crystal; method; remark; result
Ru on Mo's site in free-standing monolayer 2H-MoS2; r²SCAN+rVV10; not checked against measurements; E_f(q = 0), μ_Ru = μ(hcp Ru), μ_Mo = μ(bcc Mo) 3.01 eV
interstitial vanadium inside the layer in free-standing monolayer 2H-MoTe2; DFT-HSE06; "a hybrid suits the metal reservoir poorly; not checked against measurements"; formation energy of the neutral defect relative to bulk bcc V 0.40 eV